With r2SCAN+rVV10 on r2SCAN geometries, we obtain for the recoil ejection of O from the surface of fluorinated m-HfO₂(-111) slab with F coverage of 18.3 nm⁻² (kick 50° from the outward normal at a random open azimuth to the O atom, which has 3 O-Hf bonds to the surface and lies 1.84 Å below the highest atom, 1.31 nm² cell at 0 K) (remark: not checked against measurements) a frozen-atom removal energy (to take neutral O far away with every atom frozen) of 10.01 eV.

Calculations on Cp2WH2/N₂O thermal ALD of W on W(110) (doses: 10 Pa for 2 s then 100 Pa for 10 s, with 5 s purges) with a mean-field microkinetic model on optB88-vdW//rev-vdW-DF2 (worse than guessing on published processes) (remark: this model missed its lab check; the precursor already loosens a ligand as it lands; the model has no sink for the precursor's carbon, so any that stays limits growth; saturation is unsure, as dense layers rebuild the surface; self-limited growth, with solid W17O47 favoured) yield a net W growth per cycle (300 °C) of 1.8 atoms/nm².

With harmonic transition-state theory on r2SCAN+rVV10//rev-vdW-DF2, we obtain for Cl loss from TaCl₅* to give TaCl₄* and Cl* on the Si-terminated (10-12) facet of TaSi₂ already carrying 13.8 H adatoms per nm² (1.53 nm² cell) (remark: the same calculation in rev-vdW-DF2 missed its lab check on clean surfaces' barriers; the surface itself rearranges; any barrier to entering the layer is left out; may be too fast, as any rise to the separated fragments isn't counted) a log10 of the reaction probability per collision from the gas (300 °C, if the layer doesn't block it) of -5.4.

Calculations on Co(CH₂CCH₂)(CO)(ads) → Co(CO)(ads) + CH₂CCH₂(ads) on Co(0001) with r2SCAN+rVV10//rev-vdW-DF2 (remark: this method puts whole depositions too far uphill; a ligand is bound by another atom than usual; the program warned about an electronic state) yield a reaction energy (each species adsorbed separately) of 0.65 eV.

Calculations on a Zn atom (bonded to 4 O; 3.23 Å from the defect) at an O vacancy (charge +2; the missing O was bonded to 2 Ga and 2 Zn; nearest metals Ga at 2.1 Å, Zn at 2.2 Å, Zn at 2.4 Å, Ga at 2.4 Å and Zn at 3.2 Å) in amorphous 2:1:3 indium-gallium-zinc oxide with HSE06 on r2SCAN geometries (remark: such values missed their lab check; a learned potential made the glass) yield a quadrupole coupling C_Q of ⁶⁷Zn of 25.2 MHz.

Calculations on a germanium dangling bond with two Si back-bonds and one Ge back-bond near the SiO₂/Si₀.₂₅Ge₀.₇₅(001) interface, Si₀.₂₅Ge₀.₇₅ relaxed (0.9 Å into the Si0.25Ge0.75 from interface 1, total charge 0, reaction: Ge-H + H2O → Ge-OH + H2) with DFT-r2SCAN (remark: one path at one site in one model; an end point may not be fully relaxed; not checked against measurements) yield an energy of the transition state relative to the neutral passivated site alone and H2O in the gas of 1.62 eV.

With DFT-HSE06, we obtain for N on O's site next to Y on Zr's site in HfZrO4 (Pc) (polar orthorhombic phase, Hf and Zr in alternate (001) planes, charge +3, spin 1/2, on the O site with 1 Hf and 2 Zr at a mean 2.11 Å, about C1 symmetry, nucleus: Zr with 7 O at 2.07 to 2.36 Å, 3.2 Å from the atom with the most spin) (remark: the isotropic part lacks core polarization) an axial ⁹¹Zr hyperfine coupling b (A∥ = a + 2b) of -2.93 MHz.

Calculations on a Si atom (in C3H9Si; bonded to 3 C, and to O of the surface) of reacted SiMe3Cl (split into C3H10OSi (with OH from the slab, with no bond to the surface) and Cl (on Ga)) on GaN(0001) with H₂O adsorbed on a quarter of the first-layer Ga atoms and OH on all the others (coverage 0.95 per nm²) with PBEsol ΔSCF on r2SCAN+rVV10 geometries (remark: not checked against measurements; the slab has an unscreened polarization field; the surface is metastable, as it has a lower form; other products may be lower) yield a core-level Si 2p3/2 binding-energy shift (relative to Si bonded to 3 C and Cl in gaseous SiMe3Cl) of -1.15 eV.

With rev-vdW-DF2 on r2SCAN+rVV10 geometries, we obtain for the reaction Si-H + HBr → Si-Br + H2 of one molecule with one Si-H bond in a-SiCN:H with 21 at.% H (modeled as Si₄₆N₃₂C₂₆H₂₈) (at one 1.49 Å bond picked for a low product, with the attacked Si bonded to 1 H, 2 N and 1 C, and the leaving H to 1 Si) (remark: the same calculation in r2SCAN+rVV10 missed its lab check on reaction energies; the glass is a bond-switching model; this glass's gap and easiest reactions may be those of defects) a reaction energy (from the free gas and the empty glass, with the by-product removed to the gas, negative if favourable) of -1.14 eV.

Calculations on the gas-phase insertion MoHCp(CO)3 + SiCl2 → Mo(SiHCl2)Cp(CO)3 with transition-state theory with Eckart tunneling on PBE0-D3(BJ)//ωB97X-D3(BJ) (remark: the same calculation in ωB97M-V missed its lab check on rates; may be far slower at low pressure) yield a log10 of the rate constant in cm³ molecule⁻¹ s⁻¹ (100 °C, high-pressure limit) of -19.0, a log10 of the rate constant in cm³ molecule⁻¹ s⁻¹ (200 °C, high-pressure limit) of -18.3, a log10 of the rate constant in cm³ molecule⁻¹ s⁻¹ (300 °C, high-pressure limit) of -17.8 and a log10 of the rate constant in cm³ molecule⁻¹ s⁻¹ (400 °C, high-pressure limit) of -17.5.

Calculations on the antipolar Pbca phase of HfO₂ with Sc substituted on 12.5% of the cation sites and 3.12% of the O sites vacant for charge compensation (clamped to the polar phase's (001) plane at 0% biaxial strain, in its own lowest orientation, one quasi-random Hf28Sc4O62 cell) with DFT-PBEsol (remark: not checked against measurements) yield a calculated band gap (counting any defect levels) of 3.77 eV.

With RPBE//r2SCAN+rVV10, we obtain for the etch step (*Si)3CH + F(g) → (*Si)3C• + HF(g) (F• taking H) on 4H-SiC(000-1) slab whose top C atoms each carry one H (0.98 nm² cell) (remark: r2SCAN+rVV10 missed its lab check on barriers; no saddle was found; on the hexagonally stacked one of this polytype's two terraces; semilocal DFT tends to lower or remove radicals' barriers; the barrier from the intact adsorbed state is unknown) an overall barrier (largest rise from any state to a later one, desorption included) of 0.27 eV.